Simulation summary

At the DFT-r2SCAN level, In4PO4I (C2/m) (+3% uniaxial strain along [100], other dimensions held) shows a strain energy of 5.503 meV/atom and a stress along the uniaxial loading direction (positive for tension) of 2.931 GPa.